Computed values

formula; case; method; remark; integrated IR absorption intensity per cell, polarised along the surface normal [km/mol]
α-cristobalite SiO2(101) surface with 4.9 single silanol groups per nm²; band of the symmetric C-H stretch of CH3 bonded to N (6 modes per cell) at the reacting site after the step O-H* + Mo(NMe2)4 → O-Mo(NMe2)3* + HNMe2, lateral cell size 1.6 nm²; rev-vdW-DF2; "not checked against measurements; the product may have lower forms"; 72